DFT results

Calculations on Ni on B's site in h-BN [P63/mmc] with r2SCAN+rVV10 with HSE06 band edges (remark: less sure for a partly filled d or f shell; a charge may not be stable; the host's gap may be too narrow; this method missed its lab check) yield a (-1/-2) defect level above the top of the valence band of 5.26 eV and a (-1/-2) defect level below the bottom of the conduction band of 0.25 eV.
With HSE06 + transition-state theory with a kT/h prefactor, we obtain for near-interface oxygen vacancy in a-HfO₂/a-InGa₃Zn₂O₈ (0.7 Å into the amorphous InGa3Zn2O8 from interface 1, total charge +1, reaction: H in the O vacancy → the vacancy + H on a nearby anion) (remark: one path at one site in one model; not checked against measurements) a log₁₀ of the forward reaction rate (s⁻¹) including zero-point energy at 125 °C of 3.1, a log₁₀ of the forward reaction rate (s⁻¹) including zero-point energy at 400 °C of 7.4, a log10(k_reverse [s⁻¹]) at 125 °C, incl. ZPE of 0.2 and a log10(k_reverse [s⁻¹]) at 400 °C, incl. ZPE of 5.7.
With transition-state theory on r2SCAN+rVV10, we obtain for the reaction Si-H + NH3 → Si-NH2 + H2 of one molecule with one Si-H bond in hydrogenated amorphous silicon nitride (SiN:H) with 20% H (modelled as Si44N62H26) (at one 1.48 Å bond picked as typical, with the attacked Si bonded to H at 1.48, N at 1.73, N at 1.74 and N at 1.81 Å, and the leaving H to 1 Si) (remark: not checked against measurements; the glass is a bond-switching model; may be several orders of magnitude too high; no tunnelling or back reaction) a lg k at 25 °C (rate constant k in s⁻¹, reactant molecule already beside the bond) of -19.8.
With r2SCAN, we obtain for an O vacancy near the interface of amorphous Al2O3 on amorphous In3GaZn2O8 (5.4 Å into the amorphous In3GaZn2O8 from interface 1, at a site bonded to 3 In + 1 Zn) (remark: one site in one model; one charge is only metastable; the glass itself may hold the carrier; a nearby site is lower; a lower state of another sort isn't counted; a charge may be bound only by the small cell; a lower structure may be missing; the same calculation in HSE06 missed its lab check) an E(+2/+1) − EV, with EV of amorphous In₃GaZn₂O₈ of 1.50 eV.